We ran HSE06 on TlAg2CoF8 (space group P2/m) and found that its largest sphere-integrated Co moment magnitude is 3.12 μ_B and its largest sphere-integrated F moment magnitude is 0.16 μ_B.

We ran HSE06 on Ag2ZnMnO4 (space group P2/m) and found that its largest sphere-integrated Mn moment magnitude is 2.71 μ_B.

We ran HSE06 on Li4CrAsO6 (space group C2) and found that its largest sphere-integrated Cr moment magnitude is 2.43 μ_B.

When Cs2RbCo2F7 (space group Imm2) is calculated with HSE06, the largest sphere-integrated Co moment magnitude is 2.64 μ_B.